La2TiCo16 in R3m by r²SCAN => enthalpy of formation -0.03 eV atom⁻¹
cesium thallium tin bromide (Cs$_2$TlSn$_2$Br$_7$) in I4/mmm by r2SCAN+rVV10 => mean Bader basin volume V$_{Bader}$ of Cs 41.8 Å^3, mean Bader basin volume V$_{Bader}$ of Tl 38.8 Å^3, mean Bader basin volume V$_{Bader}$ of Sn 21.7 Å^3, mean Bader basin volume V$_{Bader}$ of Br 41.6 Å^3
zirconium niobium boride (ZrNb$_3$B$_4$) in Pmm2 by r²SCAN => atomic volume 11.9 Å³ per atom
LiCaPb in P-6m2 by r²SCAN => elastic tensor component C$_{11}$ 74.3 GPa, elastic tensor component C$_{12}$ 18.5 GPa, elastic tensor component C$_{13}$ 13.6 GPa, elastic tensor component C$_{33}$ 56.6 GPa, elastic tensor component C$_{44}$ 26.4 GPa
BaBiKO$_6$Po in P2$_1$/m by r²SCAN => position of the reflectivity dip 400 nm, reflectance at the dip 11 %
intermetallic RhPtAgSn in F$\bar{4}$3m by r²SCAN => first-neighbor distance r(Pt–Ag) 2.77 Å, first-neighbor distance r(Rh–Ag) 2.77 Å, first-neighbor distance r(Rh–Sn) 2.77 Å
orthorhombic perovskite cesium calcium iodide by r2SCAN+rVV10 => average Bader charge of Cs 0.84 e, average Bader charge of Ca 1.53 e, average Bader charge of I -0.79 e
In3Al5O12 in Ia-3d by r²SCAN => first-neighbor distance r(Al–O) 1.76 Å, first-neighbor distance r(In–O) 2.26 Å
strontium calcium lanthanum telluride (Sr$_3$CaLa$_2$Te$_6$) in C2/m by r2SCAN+rVV10 => modulus of rigidity (G) 25.8 GPa, modulus of elasticity in tension 64.9 GPa, Poisson's ratio 0.26, volumetric mass density 5.35 g/cm3, B 44.6 GPa, elastic anisotropy index Aᵁ 1.8
ZnMoO4 in P-1 by r²SCAN => elastic tensor component C$_{11}$ 130 GPa, elastic tensor component C$_{12}$ 65.8 GPa, elastic tensor component C$_{13}$ 45.7 GPa, elastic tensor component C$_{22}$ 124 GPa, elastic tensor component C$_{23}$ 55.5 GPa, elastic tensor component C$_{33}$ 94.7 GPa
C32H24N2O2 in P-1 by r2SCAN+rVV10 => atomic volume 9.0 Å³ per atom
C$_8$H$_8$Cu$_2$Mo$_4$N$_4$O$_{13}$ in P$\bar{1}$ by r2SCAN+rVV10 => enthalpy of formation -0.86 eV atom⁻¹